Calculations on rhombohedral Sr$_{3}$ZnNiO$_{6}$ (R-3c) with r²SCAN+U yield a vibrational free energy (50 K) of 57 meV/atom, a vibrational free energy (100 K) of 55 meV/atom, a vibrational free energy (200 K) of 45 meV/atom, a vibrational free energy (298 K) of 26 meV/atom, a vibrational free energy (600 K) of -68 meV/atom and a vibrational free energy (1000 K) of -251 meV/atom.
With DFT (r2SCAN), we obtain for orthorhombic copper indium disulfide (CuInS$_{2}$) (Pna2$_{1}$) a vibrational free energy (50 K) of 34 meV/atom, a vibrational free energy (100 K) of 30 meV/atom, a vibrational free energy (200 K) of 11 meV/atom, a vibrational free energy (298 K) of -19 meV/atom, a vibrational free energy (600 K) of -151 meV/atom and a vibrational free energy (1000 K) of -386 meV/atom.